First-principles data

(2×2) oxygen-covered Ru(0001) surface (¼ ML in threefold hcp sites), reaction Ru(tmm)(CO)3 → C7H5O3Ru* + H* (by C-H scission, on the surface's metal atoms; Ru(tmm)(CO)3 = tricarbonyl(trimethylenemethane)ruthenium) at a full inhibitor layer of aniline (bound by aniline → C6H6N* + ½ H2; 4.0 per nm²), slab cell with a surface area of 1.76 nm²; r2SCAN+rVV10 (remark: an unconfirmed saddle; includes a rearrangement of the surface; the inhibitors move aside, over an unknown barrier); reacting C-H distance at the transition state 1.72 Å; reacting H-Ru distance at the transition state 1.67 Å; reacting C-Ru distance at the transition state 2.12 Å
bare (110) face of tungsten, reaction MoCp2H2 → C10H11Mo* + H* (by C-H scission; MoCp2H2 = bis(cyclopentadienyl)dihydridomolybdenum) at a full inhibitor layer of butanethiol (bound by BuSH → C4H9S* + ½ H2; 6.1 per nm²), less one molecule per cell,, slab cell with a surface area of 1.48 nm²; r2SCAN+rVV10 (remark: an unconfirmed saddle; the inhibitors move aside, over an unknown barrier; the reference layer relaxed to a lower form); reacting C-H distance at the transition state 1.38 Å; reacting H-W distance at the transition state 1.82 Å; reacting C-W distance at the transition state 2.33 Å